Computed values

When an O atom (bonded to 2 In, 1 Ga and 1 Zn; 2.71 Å from the defect) at an O vacancy holding one H (charge -1; as H on metal; the missing O was bonded to 1 In and 2 Ga; nearest metals Ga at 1.9 Å, Ga at 2.0 Å, In at 2.3 Å, In at 3.0 Å and Zn at 3.5 Å) in a-In–Ga–Zn–O with cation ratio In:Ga:Zn = 2:1:1 is calculated with r2SCAN (remark: not checked against measurements; a learned potential made the glass; it may ionize in a larger cell; metals trap two of the electrons, and in HSE06 such forms are almost never as stable as charge +1; without the cell's charged background, about 0.2 eV higher per unit of positive charge; with the core hole its sign may differ), the O 1s XPS binding energy shift (initial-state approximation) referenced to the mean of all O sites in the defect-free film is 0.45 eV and the initial-state O 1s core-level binding energy shift relative to the same atom in the defect-free structure is -0.05 eV.

When the protolytic elimination of CH₄ from Al(CH₃)ClF + HF to form AlClF₂ in the gas phase is calculated with r2SCAN-D4//ωB97X-D3(BJ) (remark: the same calculation in ωB97M-V missed its lab check on activation energies), the Δ‡H at 298 K (singlet PES, referenced to separated reactants) is -38.4 kJ mol⁻¹.

When a single Zr adatom on the Mo(211) surface is calculated with PBEsol (remark: the same calculation in r2SCAN+rVV10 missed its lab check on barriers), the surface migration energy by the hopping mechanism, easiest direction is 0.413 eV, the hopping diffusion barrier along the second easiest direction is 2.482 eV and the Ea for exchange with a surface atom is 1.480 eV.

When polar orthorhombic (Pca21) HfO2 with La on 6.25% of the cation sites and compensating vacancies on 1.56% of the O sites ((111) film at +1% biaxial strain, one quasi-random Hf30La2O63 cell, uniform polarization reversal with the polar and spacer layers swapping roles) is calculated with r2SCAN+rVV10 (remark: not checked against measurements), the ferroelectric switching energy barrier is 77.3 meV per formula unit, the ΔE(reversed − initial), same dopant site occupancy is 25.8 meV per formula unit, the c-axis spontaneous polarization, half the polarization change on switching is 43.8 μC/cm2 and the spontaneous polarisation normal to the film surface, Ps,⊥ is 25.2 μC/cm2.